Q: What does r²SCAN+rVV10 give for a vacuum-separated ZrO<sub>2</sub> (101) slab containing 3 cation layers and constructed from the monoclinic structure (space group P21/c) (bare) (remark: not checked against measurements; it may have no barrier to the lower form; only metastable)?
A: The average bond length in cation layer 1 from the surface (averaged over both surfaces) is 2.028 Å and the average bond length in cation layer 2 from the surface (averaged over both surfaces) is 2.103 Å.

Q: What does r²SCAN+rVV10 give for a free-standing (001) film of 6 cation layers cut from polar orthorhombic (Pca21) Hf0.5Zr0.5O2 (polar axis c, Hf and Zr in alternate planes, with 1 × (O replaced by 2 F) on each face per 26 Å² cell, faces named by its polarization as cut) (remark: not checked against measurements; the film left that phase as it relaxed, and what it became depends on the search)?
A: The average bond length d<sub>avg</sub> in cation layer 1 counted from the face on the positive side of the polarization is 2.081 Å, the average bond length d<sub>avg</sub> in cation layer 2 counted from the face on the positive side of the polarization is 2.136 Å, the average bond length d<sub>avg</sub> in cation layer 3 counted from the face on the positive side of the polarization is 2.133 Å, the average bond length d<sub>avg</sub> in cation layer 4 counted from the face on the positive side of the polarization is 2.132 Å, the average bond length d<sub>avg</sub> in cation layer 5 counted from the face on the positive side of the polarization is 2.131 Å and the average bond length d<sub>avg</sub> in cation layer 6 counted from the face on the positive side of the polarization is 2.090 Å.

Task: estimate the r²SCAN+rVV10 result for a free-standing (110) film of 8 cation layers cut from monoclinic (P21/c) HfO2 (with 3 × (O added as a peroxide) on each face per 38 Å² cell) (remark: not checked against measurements).
Answer: average bond length in cation layer 1 from the surface (averaged over both surfaces) 2.090 Å, average bond length in cation layer 2 from the surface (averaged over both surfaces) 2.154 Å, average bond length in cation layer 3 from the surface (averaged over both surfaces) 2.124 Å and average bond length in cation layer 4 from the surface (averaged over both surfaces) 2.124 Å